Computed values

Within ωB97X-D3(BJ), the product complex of the gas-phase abstraction Pt(acac)2 + O → Pt(CH3C(O)CHC(CH2)O)(acac) + OH (triplet; acac: acetylacetonate) is found to have a C–H distance (bond broken in the reaction) of 5.55 Å, a Mayer bond index of the C-H bond that the reaction cleaves of 0.00, a distance between the O and H atoms that become bonded in the reaction of 0.97 Å and a bond order (Mayer) of the O–H bond formed on going from reactants to products of 0.95. Within ωB97X-D3(BJ), the gas-phase transition state leading from IrCl(CO)2 and CH4 to the oxidative-addition product IrH(CH3)Cl(CO)2 (singlet-state reaction) is found to have a length of the breaking C–H bond of 1.65 Å, a Mayer bond order of the breaking C–H bond of 0.29, a length of the developing iridium–carbon bond of 2.14 Å, a Mayer bond index for the forming Ir-C bond of 0.67, a length of the developing iridium–hydrogen bond of 1.58 Å and a Mayer bond index for the forming Ir-H bond of 0.73. gaseous CF2C(OH)CHC(CF3)OH was studied in PBE0-D3(BJ), where its d(C-H) equals 1.08 Å, its nearest-neighbor C-F distance equals 1.310 Å and its maximum C-F bond length equals 1.34 Å. an intermediate of the gas-phase oxidative addition Ir(acac) + CH4 → IrH(acac)(CH3) (singlet, with both the old and the new bonds; acac: acetylacetonate) was studied in ωB97X-D3(BJ), where its C–H distance (bond broken in the reaction) equals 1.19 Å, its Mayer bond index of the C-H bond that the reaction cleaves equals 0.69, its distance between the Ir and C atoms that become bonded in the reaction equals 2.34 Å, its bond order (Mayer) of the Ir–C bond formed on going from reactants to products equals 0.33, its distance between the Ir and H atoms that become bonded in the reaction equals 1.75 Å and its bond order (Mayer) of the Ir–H bond formed on going from reactants to products equals 0.35. the SiCl(CH3)3 + O → SiCl(CH2)(CH3)2 + OH abstraction transition state in the gas phase (reaction path with spin multiplicity 3) was studied in ωB97X-D3(BJ), where its length of the breaking C–H bond equals 1.30 Å, its Mayer bond order of the breaking C–H bond equals 0.55, its length of the developing oxygen–hydrogen bond equals 1.23 Å and its Mayer bond index for the forming O-H bond equals 0.49.